Calculated properties

| Crystal | Symmetry | System | Functional | Remark | Result | expt. |
|---|---|---|---|---|---|---|
| BeZnGe2As4 | I-42m | - | r²SCAN+rVV10, at 300 K with vibrations | - | V(300 K) from r2SCAN with phonon contributions 21.01 Å³ per atom | - |
| IrBi3 | Im-3 | - | DFT (r2SCAN) | - | ΔHf -0.06 eV atom⁻¹ | - |
| (10-18) Sc3Cu2Ga surface | P-3m1 | - | DFT (r2SCAN) | - | workfunction 3.50 eV | - |
| TlBiTe2 | R-3m | - | DFT (r2SCAN) | - | density ρ 7.78 g/cc; energy above the lowest-energy combination of other phases -40 meV atom⁻¹; cohesive energy per atom 2.58 eV atom⁻¹ | density 8.06 g/cm³ |
| EuGe2-type CaSi2 | P-3m1 | - | anisotropic Eliashberg theory in r²SCAN | - | superconducting transition temperature from anisotropic Eliashberg theory in r2SCAN, including any correction for spin-orbit coupling 0.0 K | - |
| Bi5O2S5 | C2/m | - | DFT (r2SCAN) | - | density ρ 7.45 g/cc; energy above the lowest-energy combination of other phases 134 meV atom⁻¹; cohesive energy per atom 3.20 eV atom⁻¹; Fermi-level density of states 0.22 per eV per atom | - |
| TiW3N4 | Pm-3m | - | r²SCAN, for the best-conducting or the mean polarisation | above a zero of ε1 at 4.54 eV that is too damped to count | lowest plasmon energy for the electric field along the most conductive direction or averaged over directions 17.42 eV | - |
| BaZrN2 | P4/nmm | - | DFT (r2SCAN) | - | shear modulus μ 42 GPa; Young modulus 113 GPa | - |
| AlSiSe3 | P-31m | - | DFT (r2SCAN) | - | net magnetic moment μ 0.00 μB per atom | - |
| orthorhombic Sr2Ge | Pnma | - | AMSET without the carriers' screening of phonons (r²SCAN's bands fitted to HSE06's, with spin-orbit coupling) | - | ratio of POP to total scattering rate for holes in the pristine crystal at T = 900 K 90 %; best-to-worst-axis S²σ ratio at 900 K from AMSET, at the hole concentration that maximises the best-axis S²σ 2.5; doping-optimised p-type AMSET power factor along the most favourable axis at 900 K 7.6 μW/(cm K²); σ (p = 10¹⁹ cm⁻³, 900 K, AMSET) 7 S/cm; AMSET-calculated mobility at 900 K for a hole concentration of 10¹⁹ cm⁻³ 4 cm2/V·s | - |
| MnPt3O6 | Cmmm | - | r²SCAN+U | - | net magnetic moment μ 0.00 μB per atom | - |
| In5Te | P-1 | spin polarization neglected | r²SCAN+rVV10 | - | mean atomic volume 27.6 Å³ per atom | - |
| Ti3C2 | R-3m | - | DFT (r2SCAN) | - | shear modulus μ 70 GPa; Young modulus 183 GPa | - |
| Y2MgN | Cmcm | spin polarization neglected | DFT (r2SCAN) | - | shear modulus μ 37.7 GPa; Young modulus 96.2 GPa | - |
| CaIrO3-type MgSiO3 | - | - | DFT (r2SCAN) | - | net magnetic moment μ 0.00 μB per atom | - |
| Ga2VO4 | Imma | - | r²SCAN+U+rVV10 | - | ΔHf -2.18 eV atom⁻¹ | - |